Calculated properties

Ba2PCl in No. 166, +3% biaxial strain in the (10-10) plane by DFT-PBEsol (remark: without LO-TO splitting) → highest zone-center phonon frequency 222 cm⁻¹
PdCo3 in Pm-3m by MACE-MPA-0 (machine-learned potential) (remark: without LO-TO splitting) → highest zone-center phonon frequency 211 cm⁻¹